{"formula": "wurtzite GaN co-doped with Mg (12.5% of cation sites) and Si (12.5% of cation sites)", "case": "zero pressure, one Ga₃₆Mg₆Si₆N₄₈ SQS", "xc": "LDA", "remark": "not checked against measurements", "lattice parameter a [Å]": 3.145, "c lattice parameter [Å]": 5.109}
{"formula": "layered hexagonal (held flat) Al0.67Sc0.33N with compensating vacancies on 2.08% of the cation sites and compensating vacancies on 2.08% of the N sites", "case": "zero pressure, one Al₃₁Sc₁₆N₄₇ SQS", "xc": "r²SCAN", "lattice parameter a [Å]": 3.437, "c lattice parameter [Å]": 4.300}